| Crystal | Space group | System | Theory | Remark | Result |
|---|---|---|---|---|---|
| isolated system of one neutral nitrogen atom and one neutral vanadium atom | - | lowest electronic state found, relative to the separated-atom limit | scalar-relativistic ωB97M-V | not checked against measurements | interaction energy at a separation of 0.8 Å 58.76 eV; interaction energy at a separation of 0.9 Å 30.38 eV; interaction energy at a separation of 1 Å 14.72 eV; interaction energy at a separation of 1.1 Å 5.728 eV; interaction energy at a separation of 1.2 Å 0.477 eV; interaction energy at a separation of 1.3 Å -2.469 eV |
| bare Si(100), with buckled dimers (p(2×2)) | - | band of the skeletal bend at CH2 bonded to C and N (one mode per cell) at the reacting site after the step Hf(NEtMe)4 → Hf(NEtMe)3* + NEtMe*, 1.2 nm² cell | PBEsol | the product may have lower forms | ν̃_harm 294 1/cm |
| amorphous SiO2 with a methylated surface, used as a model of SiOCH, having 2.8 Si-CH3 and 1.4 OH per square nanometer | - | reaction O-H* + Hf(NMe2)4 → O-Hf(NMe2)3* + HNMe2 (Hf(NMe2)4 = tetrakis(dimethylamido)hafnium) at a full inhibitor layer of acetic acid (bound by AcOH + OH* → C2H3O2* + H2O; 0.7 per nm²), in-plane cell area 1.45 nm², pressure of the gas 10 Pa | transition-state theory on optB88-vdW//r2SCAN+rVV10 | not checked against measurements; from a constrained structure, not a true saddle; one patch of a glass that a learned potential made; the slab may have a lower form; the top may be a constrained point on the way into the layer; with estimated vibrations | log10 of the net rate per site in s⁻¹ at 150 °C, ignoring competing reactions 0.1; log10 of the net rate per site in s⁻¹ at 250 °C, ignoring competing reactions -1.0; log10 of the net rate per site in s⁻¹ at 350 °C, ignoring competing reactions -1.7 |
| a-GaZnO (Ga:Zn = 5:1) | - | O atom (bonded to 3 Ga; 2.78 Å from the defect) at an O vacancy holding one H (charge -1; as H on metal; the missing O was bonded to 3 Ga; nearest metals Ga at 1.5 Å, Ga at 1.7 Å, Ga at 1.9 Å, Ga at 3.3 Å and Ga at 3.5 Å) | LAK on r2SCAN geometries | such values missed their lab check; a learned potential made the glass; metals trap two of the electrons, and in HSE06 such forms are almost never as stable as charge +1 | ¹⁷O C_Q 4.56 MHz |
| the gas-phase dissociative electron attachment e⁻ + GaMe2(GeH3) → GaMe2⁻ + GeH3 | - | - | r2SCAN-D4//ωB97X-D3(BJ) | not checked against measurements | thermodynamic threshold (T = 0 K) 1.89 eV |
| amorphous SiOCN with 11 at.% H (Si40O40N18C10H14 model) | - | reaction Si-N + NH3 → Si-NH2 + H-N of one molecule with one Si-N bond, for one typical Si–N bond of length 1.77 Å, Si bound to 1 O and 3 N, departing N bound to 3 Si, Si–N–Si angles of 119° and 122° to this bond | r2SCAN+rVV10 | barely checked against measurements; the glass is a bond-switching model; probably about 0.2 eV too low, to judge by coupled cluster on molecules; the highest of 2 saddles | saddle-point energy (isolated molecule + pristine glass taken as zero) 2.58 eV; activation energy relative to the molecule's lowest-energy state next to the bond 3.11 eV |
| HZO | Pc | F_{O} center, polar orthorhombic phase, Hf and Zr in alternate (001) planes, charge 0, spin 1/2, on the O site with 1 Hf and 2 Zr at a mean 2.11 Å, about C1 symmetry, nucleus: Hf with 7 O at 2.05 to 2.25 Å, 3.25 Å from the atom with the most spin | DD-PBE0 on HSE06 geometries | - | ∫(ρ↑ − ρ↓) dV over the atom's Voronoi cell 0.071 electrons |
| single H trapped at an O vacancy in amorphous In–Ga–O with an In:Ga cation ratio of 1:2 | - | - | DD-PBE0 | a learned potential made the glass; not checked against measurements; leaves out levels buried in the valence band; some of its traps are shallow in r2SCAN, and may ionise in a larger cell | site-to-site standard deviation of the filled Kohn-Sham defect level, q = -1 0.30 eV |
| gas-phase dissociation SrCp → Sr + Cp | - | - | ωB97M-V//ωB97X-D3(BJ) | not checked against measurements | 0 K bond dissociation energy 2.87 eV |
| gaseous tBuCOOH | - | name: pivalic acid | binary-encounter-Bethe (BEB) theory on Hartree-Fock orbitals with an ωB97M-V threshold | not checked against measurements | electron-impact total ionization cross section (TICS) at 100 eV 14.4 Å²; electron-impact total ionization cross section (TICS) at 200 eV 11.9 Å²; electron-impact total ionization cross section (TICS) at 500 eV 7.18 Å²; electron-impact total ionization cross section (TICS) at 1000 eV 4.40 Å² |
| SiCl2 adsorbate on a hydroxylated monoclinic HfO2(-111) surface with terminal and bridging OH coverages of 2.3 and 2.3 per nm², respectively | - | coverage 0.76 per nm², reacted: split into SiCl (on Hf and O) and Cl (on Hf), 1 Si-Cl bond opened | RPBE-D3//r2SCAN+rVV10 | not checked against measurements; other products may be lower | reactive adsorption energy E_ads vs. gas-phase adsorbate (more negative = stronger binding) -2.26 eV |
| MoHF5(ads) → MoF5(ads) + H(ads) on the Mo(110) surface | - | - | RPBE//rev-vdW-DF2 | this method puts whole depositions too far uphill | energy change of the surface reaction, each species adsorbed on its own -0.90 eV |
| gaseous Ga(OH)2 | - | name: dihydroxogallium | ωB97X-D3(BJ) | - | Hirshfeld charge of the gallium atom 0.45 e; Hirshfeld group charge of each hydroxido ligand -0.23 e; Hirshfeld spin density on Ga 0.71; Hirshfeld spin population ρ_s of each hydroxo group 0.14 |
| interstitial N at the coincidence interface of Al3Sc(111) with N-terminated TiN(111) | - | A = 0.87 nm² per solute, coincidence lattice of 1:4 surface meshes, azimuthal rotation 0°, TiN strained by -3.4% and -3.4% | PBEsol | the same calculation in r2SCAN missed its lab check; an idealized interface, with no sites tried inside the TiN; the conductor would break within itself first | ΔW_sep per solute atom (Rice-Wang), solute on the TiN fracture surface, negative for embrittlement 0.49 eV |
| Sr/Sn co-doped zinc-blende GaN (25% Sr and 25% Sn, as fractions of cation sites) | - | zero stress, one Ga24Sr12Sn12N48 special quasirandom structure (SQS) | LDA | not checked against measurements | unit-cell parameter a 4.815 Å |
| gas-phase oxygen atom transfer (OAT) reaction of MoO2F2 with CO forming MoOF2 and CO2 | - | - | transition-state theory with Eckart tunneling on PW6B95-D3(BJ)//ωB97X-D3(BJ) | the same calculation in ωB97M-V missed its lab check on rates; needs a change of spin, so may be far slower | decadic logarithm of the infinite-pressure rate coefficient in cm³ s⁻¹ molecule⁻¹ for the singlet route at 100 °C -29.2; decadic logarithm of the infinite-pressure rate coefficient in cm³ s⁻¹ molecule⁻¹ for the singlet route at 200 °C -25.8; decadic logarithm of the infinite-pressure rate coefficient in cm³ s⁻¹ molecule⁻¹ for the singlet route at 300 °C -23.6; decadic logarithm of the infinite-pressure rate coefficient in cm³ s⁻¹ molecule⁻¹ for the singlet route at 400 °C -22.1 |
| SiF4(ads) → SiF3(ads) + F(ads) on the W(110) surface | - | - | optB88-vdW//rev-vdW-DF2 | not checked against measurements | energy change of the surface reaction, each species adsorbed on its own -0.80 eV |
| β-Si3N4(0001) with a mixed termination of 6.0 OH nm⁻² and 6.0 NH nm⁻² | - | etch step (*N)2(*NH)Si(OH) + HF(g) + HF(g) → (*N)2(*NH)SiF + HF(g) + H2O(g) (HF replacing OH, with a second HF as the proton's relay), lateral cell size: 1.50 nm² | HSE06-D3(BJ)//r2SCAN+rVV10 | not checked against measurements; the surface is metastable, as it has a lower form | ΣE(isolated products) − ΣE(isolated reactants) -0.27 eV |
| gas-phase dissociative ionization e⁻ + SnMe3(vinyl) → SnMe3⁺ + C2H3 + 2 e⁻ | - | - | ωB97M-V//ωB97X-D3(BJ) | not checked against measurements | thermodynamic threshold (T = 0 K) 9.62 eV |
| non-crystalline Zr2Al2O7 | - | reaction Al-O + NH3 → Al-NH2 + H-O of one molecule with one Al-O bond, for one 1.85 Å Al–O bond chosen for a low-energy transition state, attacked Al bonded to 5 O, leaving O bonded to 1 Al and 3 Zr at 91°, 101° and 110° to that bond | r2SCAN+rVV10 | a learned potential made the glass | calculated E_LUMO − E_HOMO at Γ for the starting cell without the molecule 3.92 eV; calculated zone-center band gap of the supercell with the intact molecule next to the reaction site 3.95 eV |
| wurtzite GaN with Y on 8.33% of the cation sites | - | (0001) film at -2% biaxial strain, one quasi-random Ga44Y4N48 cell | r²SCAN | not checked against measurements | unit-cell parameter a 3.174 Å; lattice constant c 5.289 Å |
| zinc-blende SiGe | - | V_{Ge} center, an ordered alloy, charge -1, spin 1/2, about Cs symmetry, nucleus: Si with 3 Ge at 2.42 to 2.46 Å, with the most spin | HSE06 | a lower, rearranged state exists; the state is in doubt; the ground state is unsure; the isotropic part lacks core polarization | ²⁹Si isotropic hyperfine coupling constant -389 MHz; ²⁹Si anisotropic hyperfine parameter b (with A∥ = a + 2b) -26.2 MHz |
| bare NiAl(110) | - | Mo atom (bonded to O and 4 Cl, and to Ni of the surface) of intact adsorbed MoOCl4, coverage 1.08 per nm² | RPBE ΔSCF on r2SCAN+rVV10 geometries | its lab check passed, but had no case like this; may be in another magnetic state; its calibration, in a metal, may not carry over; at best metastable, as a reacted form is lower; less sure for a transition metal in a compound | Mo 3d5/2 BE (vs. E_F, one-point calibration to experiment) 228.89 eV |
| wurtzite gallium nitride | P63mc | Li_{Ga}-H_{i}, spin-polarized, total moment 1 μB at charge state 0 and 0 μB at charge state -1 | HISS | such barriers missed their lab check, and real ones can be far lower | electron capture barrier E_b (classical, CCD, initial charge state q = 0) 1.48 eV; electron capture barrier from Marcus theory (initial charge state 0) 1.66 eV; Marcus activation energy for hole capture by the defect in charge state -1 0.01 eV |
| gaseous SiF4(thf) | - | name: tetrafluoro(tetrahydrofuran)silicon | B2GP-PLYP-D3(BJ)//ωB97X-D3(BJ) | not checked against measurements; the ion is at best metastable; a dipole-bound anion wouldn't show in this basis | EA (adiabatic, anion made up of loosely associated fragments) -0.33 eV |
| titanium-containing Σ = 7 (321)[-111] symmetrical tilt boundary in face-centred cubic Cu | - | on Cu sites, solute coverage 1.05 atoms/nm² | r²SCAN | - | shortest Ti–Cu interatomic distance 2.53 Å; QTAIM (Bader) atomic charge of the Ti solute 1.44 e; additional expansion perpendicular to the boundary plane vs. the clean boundary 0.02 Å |
| the reaction CH3C(CH)C(CH3)CHO* + O* → CH3C(C)C(CH3)CHO* + OH* on Ru(10-15) | - | - | optB88-vdW//rev-vdW-DF2 | not checked against measurements | energy change of the surface reaction, each species adsorbed on its own -0.21 eV |
| N on O's site in amorphous In-Ga-Zn oxide (In:Ga:Zn = 3:2:1) | - | mean over sites, Fermi level at the conduction band minimum, against ½N2 and ½O2 | HSE06 (relaxed in HSE06) | a learned potential made the glass; not checked against measurements, and a related check on crystals missed | defect formation energy, q = +1 5.53 eV; defect formation energy, q = 0 4.67 eV; defect formation energy, q = -1 3.74 eV |
| pristine (001) facet of C54-type TiSi2 | - | Si atom (bonded to N and 3 C) of intact adsorbed SiMe3(NMe2), areal coverage of 0.64 per square nanometer | PBEsol ΔSCF on r2SCAN+rVV10 geometries | not checked against measurements; the thin slab distorts; the surface is metastable, as it has a lower form; a bond of the surface opens; the hole is probably overscreened in this small cell | core-level Si 2p3/2 binding-energy shift (relative to Si bonded to N and 3 C in gaseous SiMe3(NMe2), after adding the adsorbate-free surface's work function) -0.40 eV |
| TiN(111) with a complete O monolayer at the would-be N positions and 1/3 ML of H bound to O | - | Hf atom (bonded to 4 Cl, and to O of the surface) of intact adsorbed HfCl4, areal coverage of 1.08 per square nanometer | r2SCAN+rVV10 | an idealized termination | minimum Hf–Cl bond length 2.36 Å; longest Hf-Cl bond distance 2.43 Å; Hf–O bond length to the surface 2.02 Å; height z (z = 0 at the top heavy atom of the adsorbate-free surface) 2.1 Å |
| combined attack of HF(aq) and H3O⁺(aq) that cleaves the Si–N bond in silicon nitride modeled as the cluster Si(NH2)F2-NH2 | - | associative mechanism, 3 additional explicit waters, preformed etchant complex at 1 mol/L | ωB97M-V/SMD//B3LYP-D4 | this method missed its lab check | free energy of the pre-reaction complex with respect to the isolated reactants at 25 °C 15.1 kJ/mol; ΔG of the first intermediate (adduct) vs. separated reactants at 25 °C -55.3 kJ/mol; Gibbs free energy change from the separated reactants to the second intermediate, an adduct, at 25 °C -58.6 kJ/mol; Gibbs free energy of the third intermediate (adduct) relative to the separated reactants at 25 °C -89.1 kJ/mol; Gibbs energy of the third activated complex (Si-O bond forming) minus the summed Gibbs energies of the individual reactants at 25 °C -83.6 kJ/mol; free energy of the adduct INT4 relative to the isolated reactants at 25 °C -142.7 kJ/mol |
| an isolated pair of neutral Be and Ag atoms | - | lowest electronic state found, the interaction energy over the bare nuclei's repulsion | scalar-relativistic r2SCAN | not checked against measurements | ratio of the interatomic potential to the unscreened nuclear Coulomb repulsion at 0.125 Å 0.399; ratio of the interatomic potential to the unscreened nuclear Coulomb repulsion at 0.15 Å 0.347; ratio of the interatomic potential to the unscreened nuclear Coulomb repulsion at 0.2 Å 0.274; ratio of the interatomic potential to the unscreened nuclear Coulomb repulsion at 0.25 Å 0.220; ratio of the interatomic potential to the unscreened nuclear Coulomb repulsion at 0.3 Å 0.175; ratio of the interatomic potential to the unscreened nuclear Coulomb repulsion at 0.35 Å 0.139 |